Crystal, Space group, Case, Method, Remark, Result
α-cristobalite SiO2(101) with 4.9 single silanols per nm², -, "reaction O-AlMe(OiPr)* + O3 → O-Al(OiPr)(OOOMe)* (oxidant's insertion; following O-H* + AlMe2(OiPr) → O-AlMe(OiPr)* + CH4; the grafted Al is bonded to one O and one OH of the surface), 1.63 nm² cell", transition-state theory on rev-vdW-DF2//r²SCAN+rVV10, not checked against measurements; a barrierless path may exist; a lower path may exist; one determinant describes ozone poorly, "log10 of the reaction rate per free site in s⁻¹ from the gas at 1 Torr and 100 °C 3.6; log10 of the reaction rate per free site in s⁻¹ from the gas at 1 Torr and 200 °C 3.2; log10 of the reaction rate per free site in s⁻¹ from the gas at 1 Torr and 300 °C 3.1; log10 of the reaction rate per free site in s⁻¹ from the gas at 1 Torr and 400 °C 3.0; log₁₀ of the first-order rate constant for reaction from the adsorbed state, in s⁻¹, at 100 °C 11.1; log₁₀ of the first-order rate constant for reaction from the adsorbed state, in s⁻¹, at 200 °C 11.3"
"HfO2(-111) (monoclinic, hydroxylated, 2.3 terminal OH + 2.3 bridging OH + 2.3 H2O per nm²)", -, surface O atom (bonded to H and Hf; accepting 2 H bonds from O; 0.3 Å below the surface's top heavy atom; one of 3 alike), r²SCAN+rVV10, -, O–H bond length 0.96 Å; O–Hf bond length 2.09 Å; smallest hydrogen–acceptor separation in hydrogen bonds donated to this atom by oxygen 1.64 Å
clean Ru(0001) surface, -, "C atom (in C14H16Ru; bonded to 2 C and Ru, and to 2 Ru of the surface) of reacted Ru(EtCp)2 (split into C14H16Ru (on Ru) and 2 × H (on Ru)), surface concentration Γ = 0.99 nm⁻²", PBEsol ΔSCF on r²SCAN+rVV10 geometries, not checked against measurements; other products may be lower, "C 1s BE shift from Ru(EtCp)2 vapor (reference atom: C bonded to H, 2 C and Ru, with heavy neighbors at 1.43, 1.43 and 2.18 Å), with the work function of the surface before adsorption added -0.34 eV"
bond-breaking step that turns adsorbed AlClF2 into adsorbed AlF2 plus chlorine adatom on Al/Co-terminated CoAl(110), -, -, optB88-vdW//rev-vdW-DF2, the same calculation in rev-vdW-DF2 missed its lab check, E_a from the adsorbed reactant 0.11 eV; transition-state energy relative to the gas-phase reactant -1.91 eV
titanium disilicide, #70, "unsupported (001) film with a thickness of 1.07 nm, made, cell with a < b < c, thickness: 5 atomic layers, top-face O coverage: 5.1 at./nm² (ordered adlayer), 300 K, transport direction: [1-10], site-projected in atomic spheres", DFT (r2SCAN), -, "fraction of the ballistic conductance carried by the adsorbed O atoms 1.6 %; layer-resolved ballistic conductance fraction (layer 1 from the top, mixed Ti–Si plane) 27.8 %; layer-resolved ballistic conductance fraction (layer 2 from the top, mixed Ti–Si plane) 18.6 %; layer-resolved ballistic conductance fraction (layer 3 from the top, mixed Ti–Si plane) 15.0 %; layer-resolved ballistic conductance fraction (layer 4 from the top, mixed Ti–Si plane) 14.6 %; layer-resolved ballistic conductance fraction (layer 5 from the top, mixed Ti–Si plane) 22.3 %"
a free-standing (001) film of 6 cation layers cut from α-PbO2-type (Pbcn) SnO2, -, "indexed on a 4.7 × 5.7 × 5.2 Å cell, bare", r²SCAN on r²SCAN+rVV10 geometries, not checked against measurements, "surface energy (mean of both faces) 1.72 J/m^2; E − E_bulk(rutile, P42/mnm) 533.3 meV per cation; bulk transformation energy from rutile (P42/mnm) to the polymorph from which the slab was cut 50.4 meV per cation; vacuum-level difference ΔE_vac between the two sides (absolute value) 0.00 eV"
gas-phase dissociative ionization e⁻ + Hmmp → CH3OCH2C(CH3)OH⁺ + CH3 + 2 e⁻, -, parent molecule: 1-methoxy-2-methyl-2-propanol, CCSD(T)//ωB97X-D3(BJ), -, minimum energy thermochemically required for the reaction at 0 K 9.63 eV
one extra Mg atom in amorphous SiC:H containing 42% H, -, "defect charge 0, ensemble average over cells", PBEsol on r²SCAN geometries, not checked against measurements; the glass is a bond-switching model; charge or spin leaves the guest in some cells, migration barrier over 10 Å from the lowest-energy site 2.14 eV
the gas-phase dissociation WF5(OH) → WF5 + OH, -, -, ωB97M-V//ωB97X-D3(BJ), not checked against measurements, 0 K bond dissociation energy 3.99 eV
4H-carborundum, #186, "Cu_Si, 4H polytype, charge +1, spin 1, on the hexagonal site of Si, about C1 symmetry, nucleus: C with 4 Si at 1.88 to 1.89 Å, 2.98 Å from the atom with the most spin", DD-PBE0 on HSE06 geometries, -, carbon-13 contact hyperfine coupling 5.06 MHz; anisotropic ¹³C HFC A_aniso (A∥ = A_iso + 2A_aniso) 2.37 MHz; ∫(ρ↑ − ρ↓) dV over the atom's Voronoi cell 0.041 electrons
amorphous In-Ga-Zn oxide (In:Ga:Zn = 3:1:2), -, "O atom (bonded to 1 In and 2 Ga; 2.86 Å from the defect) at an O vacancy holding two H (charge +2; as one H on metal and a hydroxyl; the missing O was bonded to 2 In, 1 Ga and 1 Zn; nearest metals In at 2.0 Å, In at 2.2 Å, Ga at 2.2 Å, Zn at 2.9 Å and Ga at 3.4 Å)", DFT (r2SCAN), such values missed their lab check; a learned potential made the glass, C_Q(¹⁷O) 4.72 MHz; η_Q 0.18
Nd-doped polar orthorhombic Hf0.5Zr0.5O2 (Pca2₁) with Nd on 12.5% of cation sites and charge-compensating vacancies on 3.12% of O sites, -, "0 GPa, one Hf14Zr14Nd4O62 quasirandom supercell, spatially uniform +P to −P switching, cross-plane oxygen motion through Pbcm", r²SCAN+rVV10, 4f levels left out, volume per cation site at the transition state 34.18 Å3; calculated band-gap energy (at the transition state) 3.66 eV
gas-phase reaction Ti(SiMe3)(NMe2)3 → Ti(NMe2)3 + SiMe3, -, -, PBE0-D3(BJ), -, initial-state Ti-Si bond length for the ligand that is lost 2.604 Å; total Wiberg-Mayer bond index to the leaving ligand 0.77; relaxed force constant (1/compliance constant) of the scissile bond 105 N/m; total Bader charge of the departing ligand in the reactant complex -0.38 e; vertical electronic dissociation energy (unrelaxed fragments) 248 kJ/mol
isolated W adatom on Au(111), -, -, transition-state theory on r²SCAN+rVV10, "this method missed its lab check on barriers; the adatom is metastable, as it's lower once it enters or rearranges the surface; only a scale, as the barrier is under 3 kT", adatom hop rate per path along the easy diffusion direction at 25 °C 1.8e+11 s⁻¹; adatom hop rate per path along the easy diffusion direction at 100 °C 2.8e+11 s⁻¹; adatom hop rate per path along the easy diffusion direction at 250 °C 4.8e+11 s⁻¹; adatom hop rate per path along the easy diffusion direction at 400 °C 6.5e+11 s⁻¹
gaseous Mo(C2H4), -, name: (ethylene)molybdenum, ωB97M-V//ωB97X-D3(BJ), -, spin multiplicity of the lowest electronic state 5
the product complex of the gas-phase silylation MoCp(CO)2(NO) + SiH4 → Mo(SiH3)(CO)2(NO) + CpH, -, singlet, ωB97X-D3(BJ), -, "entropy difference ΔS vs. free reactants (298 K, 1 bar) -158.2 J/(mol K); C–Si distance for the extra bond between the two reactants 2.62 Å; order of the additional carbon-silicon bond between the two reacting species from Mayer analysis 0.29; sum of Hirshfeld atomic charges Σq over the fragment from reactant 1 0.05 e"
Ti(HN(CH3)2)(N(CH3)2)(NH2) adsorbed on N/Ti-terminated TiN(100), -, -, rev-vdW-DF2, -, "shortest interfacial Ti–N bond, adsorbate Ti to surface N 1.92 Å; minimum Ti(ads)-Ti(surf) bond distance 2.77 Å; shortest interfacial N–Ti bond, adsorbate N to surface Ti 2.23 Å; largest Ti-N bond length inside the adsorbate 2.29 Å; largest C-N bond length inside the adsorbate 1.48 Å"
gas-phase reaction Zn(iPr)2 + H2O → Zn(iPr)(OH) + C3H8, -, -, transition-state theory on CCSD(T)//PBE0-D3(BJ), not checked against measurements; the barrier from the reactants' complex may be much higher, log10 of the reaction frequency per molecule (s⁻¹) in 100 Pa of co-reactant at 200 °C -6.0; log10 of the reaction frequency per molecule (s⁻¹) in 100 Pa of co-reactant at 300 °C -4.5; log10 of the reaction frequency per molecule (s⁻¹) in 100 Pa of co-reactant at 400 °C -3.5
tetragonal (P42/nmc) Hf0.5Zr0.5O2 with Sr on 3.12% of the cation sites and compensating vacancies on 1.56% of the O sites, -, "stress-free, one quasi-random Zr16Hf15SrO63 cell", DFT-PBEsol, "not checked against measurements; the tetragonal cell is distorted, and is tetragonal only on average", minimum pseudocubic lattice parameter 5.090 Å; intermediate pseudo-cubic cell parameter 5.093 Å; longest pseudocubic lattice constant 5.180 Å
gaseous RuF4⁺, -, "doublet, cation of: ruthenium tetrafluoride", r²SCAN-D4//ωB97X-D3(BJ), a ground state's spin is unsure, electronic energy difference E(quartet) − E(doublet) -0.04 eV
amorphous 2:1:2 indium-gallium-zinc oxide, -, "In atom (bonded to 6 O at 2.06 to 2.38 Å), no defects, quench #1", HSE06 on r²SCAN geometries, "such values missed their lab check, which had only other elements; a learned potential made the glass", C_Q(¹¹⁵In) -295 MHz
bare α-Al2O3(0001), -, "surface Al atom (bonded to 3 O, and to N of the adsorbate; 0.3 Å above the adsorbate-free surface's top heavy atom; one of 3 alike) beside intact adsorbed Zr(NMe2)4, coverage 0.73 per nm²", HSE06 ΔSCF on r²SCAN+rVV10 geometries, "its lab check passed, but had no case like this", Al 2p3/2 BE shift from the substrate signal -0.59 eV
wz-GaN, -, "(0001) growth plane, -1% biaxial strain", DFT (r2SCAN), not checked against measurements, "ε_⊥^S (static, E ⊥ c) 9.33; ε_zz (static, z ∥ c) at constant strain 10.52"
amorphous In-Ga-Zn oxide (In:Ga:Zn = 1:1:2), -, "In atom (bonded to 5 O; 3.35 Å from the defect) at an O vacancy (charge +2; the missing O was bonded to 2 Ga and 1 Zn; nearest metals Ga at 1.7 Å, Zn at 1.9 Å, Ga at 1.9 Å, Zn at 3.3 Å and In at 3.3 Å)", LAK on r²SCAN geometries, "such values missed their lab check, which had only other elements; a learned potential made the glass; the structure isn't a minimum in HSE06; includes a lasting rearrangement of the glass", C_Q(¹¹⁵In) -391 MHz
gas-phase reaction InMe2(NEt2) → InMe2 + NEt2, -, -, PBE0-D3(BJ), not checked against measurements, "bond-breaking enthalpy at 298 K 243.9 kJ/mol; entropy of reaction, ΔS_rxn (T = 298 K, P = 1 bar) 189 J/(mol K)"
gaseous [Mg(Me-amd)2]2, -, "Me-amd: N,N'-dimethylacetamidinato", PBE0-D3(BJ), -, "dipole moment of the molecule, μ 0.01 D; E(HOMO) -5.11 eV; calculated energy difference between the LUMO and the HOMO 4.79 eV; ZPE 1382.1 kJ/mol; S⦵(298 K) 909 J/(mol K); ω of the strongest IR band (harmonic) 1646 cm⁻¹"
amorphous 1:1:4 indium-gallium-zinc oxide, -, "O atom (bonded to 2 In, 1 Ga and 1 Zn; to 1 In, 1 Ga and 2 Zn without the defect; 2.71 Å from the defect) at interstitial H (charge +1; as a hydroxyl; nearest metals Zn at 2.5 Å, In at 2.6 Å, Ga at 2.7 Å, In at 2.8 Å and Zn at 2.9 Å)", DFT (r2SCAN), "not checked against measurements; a learned potential made the glass; without the cell's charged background, about 0.2 eV higher per unit of positive charge; with the core hole its sign may differ", "initial-state O 1s core-level shift (CLS) from the mean O binding energy in the defect-free film 0.29 eV; O 1s BE shift (initial state only, same atom, defective minus pristine) 0.21 eV"
loss of the CH3CH(CH3)O ligand from Al(CH3CH(CH3)O)I2* to form AlI2* and CH3CH(CH3)O* on the Al-terminated (110) surface of Al3Ti, -, -, rev-vdW-DF2, this method missed its lab check, E_a from the adsorbed reactant 0.80 eV; transition-state energy relative to the gas-phase reactant -2.13 eV
stack of pseudomorphic Si on Si0.75Ge0.25(001), -, interface (2), HISS, the same calculation in HSE06 missed its lab check, valence band offset (VBM of Si0.75Ge0.25 less that of Si) 0.18 eV
gaseous Zr(NHMe)(OMe)3, -, name: trimethoxo(methylamido)zirconium, r²SCAN-D4//ωB97X-D3(BJ), not checked against measurements; the ion is at best metastable, adiabatic EA -0.29 eV; E(neutral) − E(anion) at the anion's equilibrium geometry 0.63 eV
amorphous Ga2O3 (a-Ga2O3), -, "Ga atom (with a share of the trapped electrons; neighbours O at 1.87, 1.88 and 1.95 Å; nearest metal Ga at 2.44 Å; 1.71 Å from the defect) at an O vacancy holding one H (charge -1; as H on metal; the missing O was bonded to 3 Ga; nearest metals Ga at 1.5 Å, Ga at 1.7 Å, Ga at 2.2 Å, Ga at 2.9 Å and Ga at 3.4 Å)", r²SCAN ΔSCF, "not checked against measurements; a learned potential made the glass; metals trap two of the electrons, and in HSE06 such forms are almost never as stable as charge +1; includes a lasting rearrangement of the glass; without the cell's charged background, about 0.2 eV higher per unit of positive charge", ΔE_B(Ga 2p) with respect to the pristine-film Ga average -0.51 eV
gas-phase ion-pair formation e⁻ + (SiMeCl2)2 → CH3SiClSiCl2CH3⁺ (rearranged) + Cl⁻ + e⁻, -, "parent molecule: 1,1,2,2-tetrachloro-1,2-dimethyldisilane", B2GP-PLYP-D3(BJ)//ωB97X-D3(BJ), not checked against measurements, minimum energy thermochemically required for the reaction at 0 K 7.96 eV